DFT results

We ran RPBE//rev-vdW-DF2 on the dissociation of adsorbed SiHCl₃ into adsorbed SiCl₃ and adsorbed H on the Si-terminated (011) surface of PtSi (b < a < c setting) precovered with 6.3 Cl per nm² (surface cell area 1.58 nm²) (remark: the surface itself rearranges; the clean surface was searched harder than the layer) and found that its difference in gas-referenced transition-state energy between the covered and clean surfaces (covered − clean) is 2.05 eV.

We ran HSE06 hybrid DFT on a dangling bond on an As atom bonded to two Ga atoms and one In atom close to the In₀.₅Ga₀.₅As(110)/Al₂O₃ interface (1.1 Å into the In0.5Ga0.5As from interface 2, the lower (110) face of In0.5Ga0.5As against Al2O3, total charge -1, reaction: As-H + H in a bond of the channel → bare As + H2) (remark: one path at one site in one model; the bonds that change differ from those named; the reactants have a lower arrangement; the products have a lower arrangement; not checked against measurements) and found that its energy of the final state relative to the initial state is -1.00 eV.